First-principles data

Crystal; Symmetry; System; Functional; Remark; E_f [eV]
monoclinic Cd2Zn4S5Se; Cm; neutral Cd interstitial (Cd_i), 36-atom host supercell, chemical potentials taken from the elemental phases; HSE06; -; 3.59
GeSiO4; P-421m; neutral Si vacancy, 24-atom cell, from the pure elements; r2SCAN; -; 15.24
trigonal In2GaPAs2; P3m1; neutral P-on-Ga antisite (P_Ga) (next to 3 As and 1 P), 48-atom host supercell, chemical potentials taken from the elemental phases; r²SCAN+D3(BJ); doubtful; 2.26
orthorhombic hafnium antimonide Hf5Sb3; Fmmm; neutral Sb-on-Hf antisite (Sb_Hf) (4-fold site), 32-atom cell, Hf-rich growth conditions; optPBE-vdW; doubtful: it includes the strain energy of another functional's geometry; 4.45
monoclinic potassium gadolinium palladium oxide KGdPdO3; C2/m; neutral Pd interstitial (Pd_i), 36-atom host supercell, chemical potentials taken from the elemental phases; r2SCAN; doubtful: it includes the strain energy of another functional's geometry; 2.95
rhombohedral intermetallic Mg4Au3Cu; R-3m; neutral Au-site vacancy (V_Au) (8-fold site), 32-atom host supercell, chemical potentials taken from the elemental phases; HSE06; doubtful: it includes the strain energy of another functional's geometry; 1.02
orthorhombic thallium copper tin selenide Tl2Cu2SnSe4; Fmm2; neutral Sn-on-Se antisite (Sn_Se) (site 1 of 2), 36-atom host supercell, chemical potentials taken from the elemental phases; r²SCAN+rVV10; doubtful: it includes the strain energy of another functional's geometry; 1.87
trigonal In4Ga4S3Se5; P3m1; neutral S-on-Se antisite (S_Se) (site 1 of 5), 48-atom host supercell, chemical potentials taken from the elemental phases; LDA; doubtful: it includes the strain energy of another functional's geometry; -0.35